| formula | space group | system | functional | result |
|---|---|---|---|---|
| iridium nickel oxide (IrNiO4) | - | (010)-oriented film, ~12 Å thick ({110} of the parent tetragonal lattice), outermost O replaced by N | PBEsol | work function 5.78 eV |
| SrRh2Sn2 intermetallic | I4/mmm, No. 139 | (100) face, film 6.6 angstroms in thickness | PBEsol | density of states within about 0.2 eV of the Fermi level 0.634 states/eV per atom |
| La6AgGa intermetallic | I4/mmm, No. 139 | (100) face, film 10.6 angstroms in thickness | HSE06 | work function 2.81 eV |
| Hf2Si | I4/mcm | Pd substituting for Si, 1 in 8 | r2SCAN | substitution energy 1.58 eV |